[DFT-LDA] C5H8Cl8Nb2O5 (P21/c, No. 14) (remark: doubtful: it includes the strain energy of another functional's geometry): formation energy = -1.1 eV/atom
[r2SCAN meta-GGA] Zr3NbCN3 (P4/mmm, No. 123): formation energy = -1.6 eV/atom
[DFT (PBEsol)] In2AlNAs2 (Imm2, No. 44): formation energy = -0.2 eV/atom
[SOGGA] Tl2GeSe3 (P-1, No. 2) (remark: doubtful: it includes the strain energy of another functional's geometry): formation energy = -0.3 eV/atom
[r2SCAN meta-GGA] In2B2N3As (R3m, No. 160): formation energy = 0.0 eV/atom
[DFT (PBEsol)] Ga5Al3AsSb7 (Pmm2): formation energy = -0.1 eV/atom
[r2SCAN meta-GGA] Rh5RuAl6 (Cmmm): formation energy = -1.1 eV/atom
[r2SCAN+SOC] Y5Cu4Al (P4/mmm, No. 123): formation energy = -0.3 eV/atom
[MACE-MPA-0 (machine-learned potential)] CdMn2SSe2 (Imm2, No. 44) (remark: not the ground state): formation energy = -0.5 eV/atom
[DFT (PBEsol)] La2PdPtGa4Al8 (I4/mmm, No. 139): formation energy = -0.7 eV/atom
[DFT (PBEsol)] Fe6CoPt2Ni (P4mm): formation energy = -0.1 eV/atom
[SCAN] Mo2Cu3 (P4/nmm, No. 129) (remark: doubtful: it includes the strain energy of another functional's geometry): formation energy = 0.2 eV/atom